Computed values

Compound & Case & Functional & Remark & Result \\
\hline
ligand redistribution Rh(CH2CHCH2)3(g) + SiH(CH3)3(g) → RhH(CH2CHCH2)2(g) + Si(CH2CHCH2)(CH3)3(g) & - & r2SCAN-D4//ωB97X-D3(BJ) & not checked against measurements & ΔH‡(298 K) relative to separated reactants on the singlet surface 126.9 kJ mol⁻¹ \\
gas-phase silylation Ir(MeCp)(chd) + SiH4 → Ir(SiH3)(chd) + MeCpH & MeCpH: 1-methylcyclopentadiene, chd: 1,3-cyclohexadiene & ωB97M-V//ωB97X-D3(BJ) & not checked against measurements; the saddle lies below the separated products; part of the path wasn't followed, so the barrier may be higher & ΔH‡(298 K) relative to separated reactants on the singlet surface 102.7 kJ mol⁻¹ \\
gas-phase reaction Ga(iBu)3 → GaH(iBu)2 + Me2C=CH2 & - & r2SCAN-D4//PBE0-D3(BJ) & the same calculation in ωB97M-V missed its lab check & one-step activation enthalpy at 298 K 109.3 kJ mol⁻¹ \\
ligand redistribution TiBr4(g) + SiH2Cl2(g) → TiBr3Cl(g) + SiH2BrCl(g) & - & PBE0-D3(BJ)//ωB97X-D3(BJ) & not checked against measurements & ΔH‡(298 K) relative to separated reactants on the singlet surface 92.4 kJ mol⁻¹ \\
gas-phase reaction InMe2(OiPr) + NH3 → InMe(NH2)(OiPr) + CH4 & - & ωB97M(2)//PBE0-D3(BJ) & not checked against measurements; the barrier from the reactants' complex may be much higher & single-step enthalpy barrier at 298 K from separated reactants 89.2 kJ mol⁻¹ \\
gas-phase formation of SiHCl2N(CH3)2 and H2 from SiH2Cl2 and HN(CH3)2 by protonolysis & - & ωB97M-V//ωB97X-D3(BJ) & this method missed its lab check on activation energies & ΔH‡(298 K) relative to separated reactants on the singlet surface 111.6 kJ mol⁻¹ \\
gas-phase reaction between MoO2F2 and H2 yielding the addition product Mo(OH)2F2 & - & CCSD(T)//ωB97X-D3(BJ) & not checked against measurements; its basis overbinds saddles with such heavy atoms, so the barrier is probably too low & ΔH‡(298 K) relative to separated reactants on the singlet surface 200.5 kJ mol⁻¹ \\
the gas-phase oxidative addition Ir(acac) + SiH2Cl2 → Ir(SiH2Cl)(acac)Cl & acac: acetylacetonate & PBE0-D3(BJ)//ωB97X-D3(BJ) & the same calculation in ωB97M-V missed its lab check on activation energies & ΔH‡(298 K) relative to separated reactants on the singlet surface -94.8 kJ mol⁻¹ \\
gas-phase reaction Mo(NtBu)2(NMe2)2 + SiH4 → Mo(NtBu)2H(NMe2) + SiH3(NMe2) & - & ωB97M(2)//ωB97M-V & not checked against measurements; a lower saddle may have been missed & single-step enthalpy barrier at 298 K from separated reactants 37.1 kJ mol⁻¹ \\
gas-phase reaction SiI2(CH3)2 → SiI2CH2 + CH4 & - & CCSD(T)//PBE0-D3(BJ) & the same calculation in ωB97M-V missed its lab check on main-group barriers & ΔH‡(298 K), single step 388.1 kJ mol⁻¹ \\
gas-phase reaction Al(N(CH3)2)2Cp → AlH(N(CH3)2)Cp + CH3NCH2 & - & r2SCAN-D4//PBE0-D3(BJ) & the same calculation in ωB97M-V missed its lab check on main-group barriers & ΔH‡(298 K), single step 160.5 kJ mol⁻¹ \\
the gas-phase reaction Hf(N(CH3)2)3Cp + cyclo[NHSiH2NHSiH2] → Hf(cyclo[NSiH2NHSiH2])(N(CH3)2)3 + CpH & second reactant: a molecular model of a silazane ring of two Si; surface modeled: silicon nitride & PBE0-D3(BJ)//ωB97X-D3(BJ) & not checked against measurements; a structure keeps a stray imaginary mode & ΔH‡(298 K) relative to separated reactants on the singlet surface 81.6 kJ mol⁻¹ \\